Computed values

crystal  symmetry  theory  real permittivity ε′ at 633 nm  ε″(633 nm)
La<sub>2</sub>Pt<sub>4</sub>GaP<sub>3</sub>  P-4m2  r²SCAN  5.6  16